* melt-quenched amorphous Ti0.49Ta0.31Al0.2O2.06: r²SCAN with HSE06's shift (remark: a learned potential made the glass) theoretical Tauc gap 4.157 eV, optical constant n at 633 nm 2.188